Computed values

Compound  Space group  Method  Result
caesium magnesium phosphate  P2$_1$/c, no. 14  DFT-r2SCAN  average on-site force constant of Cs 29 N/m; average on-site force constant of Mg 235 N/m; average on-site force constant of P 1040 N/m; average on-site force constant of O 347 N/m
BaGa$_4$O$_7$  P6$_3$/m, no. 176  DFT-r2SCAN  average on-site force constant of Ba 98 N/m; average on-site force constant of Ga 326 N/m; average on-site force constant of O 231 N/m